Calculated properties

Formula; Symmetry; System; Theory; Bader charge of Al (ground state) [e]; Change in the Bader charge of Al (from the perfect crystal) [e]
α-aluminum(III) oxide; R-3c; substitutional mercury on the aluminum site (HgAl), charge -1, atom: Al with 6 O at 1.91 to 1.92 Å, 3.0 Å from the defect; r2SCAN; 2.52; 0.01